Simulation summary

At the SevenNet-l3i5 (machine-learned potential) level, ScGaAl$_{2}$O$_{6}$ [R3] (R3 ordering, 75% unlike pairs) shows an atomic volume of 10 A^3/atom.